{"compound": "CaMn₂O₄", "space_group": "#57", "experiment": "density 4.64 g/cm³ (marokite, single crystal)", "method": "r²SCAN+U", "D_calc [g cm⁻³]": 4.64}
{"compound": "Co₄LuMn", "space_group": "#191", "method": "r²SCAN", "D_calc [g cm⁻³]": 9.25, "E_hull (compound itself excluded from the hull) [meV atom⁻¹]": 35, "cohesive energy [eV per atom]": 4.54, "total DOS at the Fermi energy [per eV per atom]": 0.63}
{"compound": "Cs2RbBiF6", "space_group": "R3", "method": "PBEsol", "D_calc [g cm⁻³]": 4.61}
{"compound": "CsNiO₂", "space_group": "#63", "method": "r²SCAN+rVV10", "D_calc [g cm⁻³]": 4.38, "cohesive energy [eV per atom]": 4.19}
{"compound": "B2 CoGa", "method": "r²SCAN", "D_calc [g cm⁻³]": 9.17, "cohesive energy [eV per atom]": 3.97, "total DOS at the Fermi energy [per eV per atom]": 0.31}
{"compound": "Cu₅I₁₃Ti₂", "space_group": "#1", "method": "r²SCAN+rVV10", "D_calc [g cm⁻³]": 5.57, "cohesive energy [eV per atom]": 2.96}
{"compound": "EuGaHSn", "space_group": "#156", "method": "r²SCAN", "D_calc [g cm⁻³]": 6.77, "E_hull (compound itself excluded from the hull) [meV atom⁻¹]": 4, "cohesive energy [eV per atom]": 3.21, "total DOS at the Fermi energy [per eV per atom]": 0.02}
{"compound": "Fe₄SnV₃", "space_group": "#139", "method": "r²SCAN", "D_calc [g cm⁻³]": 7.63, "E_hull (compound itself excluded from the hull) [meV atom⁻¹]": 133, "cohesive energy [eV per atom]": 4.49, "total DOS at the Fermi energy [per eV per atom]": 0.83}
{"compound": "Ni3Sn-type LaAl3", "space_group": "P63/mmc", "experiment": "density 4.12 g/cm³ (X-ray density)", "method": "r²SCAN", "D_calc [g cm⁻³]": 4.07, "E_hull (compound itself excluded from the hull) [meV atom⁻¹]": -29, "cohesive energy [eV per atom]": 4.16, "total DOS at the Fermi energy [per eV per atom]": 0.34}
{"compound": "BaH₂", "space_group": "#194", "experiment": "BaH2 (Pnma): density 4.16 g/cm³", "method": "r²SCAN", "D_calc [g cm⁻³]": 4.52, "E_hull (compound itself excluded from the hull) [meV atom⁻¹]": 20, "cohesive energy [eV per atom]": 2.85}
{"compound": "BiSr₂Te₂U", "space_group": "#12", "method": "PBE", "D_calc [g cm⁻³]": 6.71, "E_hull (compound itself excluded from the hull) [meV atom⁻¹]": 142, "cohesive energy [eV per atom]": 3.83, "total DOS at the Fermi energy [per eV per atom]": 0.67}
{"compound": "Ho5O5Br3Cl2", "space_group": "P4/n", "method": "r²SCAN", "D_calc [g cm⁻³]": 6.23, "E_hull (compound itself excluded from the hull) [meV atom⁻¹]": 24}
{"compound": "alpha-SeSn", "space_group": "#62", "experiment": "density 6.18 g/cm³ (orthorhombic distorted rock salt, 300 K), cohesive energy 3.21 eV per atom (heats of formation)", "method": "r²SCAN", "D_calc [g cm⁻³]": 5.79, "cohesive energy [eV per atom]": 3.33}
{"compound": "Li11Mn2Rh7O20", "space_group": "P-1", "method": "r²SCAN+U", "D_calc [g cm⁻³]": 5.60, "E_hull (compound itself excluded from the hull) [meV atom⁻¹]": 16}
{"compound": "AlO₄Ru", "space_group": "#14", "method": "r²SCAN", "D_calc [g cm⁻³]": 5.43, "E_hull (compound itself excluded from the hull) [meV atom⁻¹]": 7, "cohesive energy [eV per atom]": 5.53}
{"compound": "Ni₂Si₂Y", "space_group": "#139", "method": "r²SCAN+rVV10", "D_calc [g cm⁻³]": 5.94, "E_hull (compound itself excluded from the hull) [meV atom⁻¹]": -59, "cohesive energy [eV per atom]": 5.64, "total DOS at the Fermi energy [per eV per atom]": 0.58}
{"compound": "GdMg₇Rh₂", "space_group": "#10", "method": "r²SCAN", "D_calc [g cm⁻³]": 4.34, "E_hull (compound itself excluded from the hull) [meV atom⁻¹]": 82, "cohesive energy [eV per atom]": 2.95, "total DOS at the Fermi energy [per eV per atom]": 0.41}
{"compound": "Rb5S2Cl", "space_group": "P212121", "method": "r²SCAN+rVV10", "D_calc [g cm⁻³]": 3.15, "E_hull (compound itself excluded from the hull) [meV atom⁻¹]": 26, "cohesive energy [eV per atom]": 2.92}
{"compound": "Ta₅Zn₁₈", "space_group": "#107", "method": "r²SCAN", "D_calc [g cm⁻³]": 10.05, "E_hull (compound itself excluded from the hull) [meV atom⁻¹]": 53, "cohesive energy [eV per atom]": 2.93, "total DOS at the Fermi energy [per eV per atom]": 0.32}
{"compound": "LiScSe2", "space_group": "R-3m", "method": "r²SCAN", "D_calc [g cm⁻³]": 4.22, "E_hull (compound itself excluded from the hull) [meV atom⁻¹]": -63, "cohesive energy [eV per atom]": 4.50}
{"compound": "Nb3Co2Ga", "space_group": "Fd-3m", "method": "r²SCAN", "D_calc [g cm⁻³]": 8.65, "E_hull (compound itself excluded from the hull) [meV atom⁻¹]": 118, "cohesive energy [eV per atom]": 5.41, "total DOS at the Fermi energy [per eV per atom]": 0.79}
{"compound": "O₇P₂V", "space_group": "#4", "method": "PBE+U", "D_calc [g cm⁻³]": 2.85}
{"compound": "Li₂MoSn₆", "space_group": "#87", "method": "r²SCAN", "D_calc [g cm⁻³]": 6.91, "E_hull (compound itself excluded from the hull) [meV atom⁻¹]": 116, "cohesive energy [eV per atom]": 3.18, "total DOS at the Fermi energy [per eV per atom]": 0.56}
{"compound": "Ga₃Pt₄Zn₅", "space_group": "#215", "method": "r²SCAN", "D_calc [g cm⁻³]": 10.60, "cohesive energy [eV per atom]": 3.72, "total DOS at the Fermi energy [per eV per atom]": 0.378}
{"compound": "LaCr2Ge2", "space_group": "I4/mmm", "method": "PBE", "D_calc [g cm⁻³]": 6.72, "E_hull (compound itself excluded from the hull) [meV atom⁻¹]": 73, "cohesive energy [eV per atom]": 4.36, "total DOS at the Fermi energy [per eV per atom]": 0.54}
{"compound": "Fe₃V", "space_group": "#225", "method": "PBE", "D_calc [g cm⁻³]": 7.79, "E_hull (compound itself excluded from the hull) [meV atom⁻¹]": -31, "cohesive energy [eV per atom]": 5.16, "total DOS at the Fermi energy [per eV per atom]": 0.56}
{"compound": "ErAlO3", "space_group": "Pnma", "method": "PBE", "D_calc [g cm⁻³]": 7.82, "E_hull (compound itself excluded from the hull) [meV atom⁻¹]": 18}
{"compound": "ordered ReO3-type F₆FeZr", "method": "r²SCAN", "D_calc [g cm⁻³]": 3.22, "E_hull (compound itself excluded from the hull) [meV atom⁻¹]": 27, "cohesive energy [eV per atom]": 5.34}
{"compound": "CrGe₂O₆", "space_group": "#65", "method": "r²SCAN+U", "D_calc [g cm⁻³]": 5.76, "E_hull (compound itself excluded from the hull) [meV atom⁻¹]": 16, "total DOS at the Fermi energy [per eV per atom]": 0.13}
{"compound": "CLu₂Pb", "space_group": "#194", "method": "r²SCAN", "D_calc [g cm⁻³]": 11.25, "cohesive energy [eV per atom]": 5.46, "total DOS at the Fermi energy [per eV per atom]": 0.39}
{"compound": "K₄O₃Pb", "space_group": "#4", "method": "r²SCAN", "D_calc [g cm⁻³]": 3.97, "E_hull (compound itself excluded from the hull) [meV atom⁻¹]": 30, "cohesive energy [eV per atom]": 3.18}
{"compound": "NaLaS2", "space_group": "R-3m", "method": "r²SCAN+rVV10", "D_calc [g cm⁻³]": 3.67, "cohesive energy [eV per atom]": 4.99}